## monoclinic Cu2ZnSnSe3S (Cm)
DFT-PBEsol results
cell volume per atom: 21.8 A^3/atom

## tetragonal TaVCu6Zn4 (I4/mmm), P = 15 GPa
DFT (r2SCAN) results
remark: without LO-TO splitting
ω_max(Γ): 318 1/cm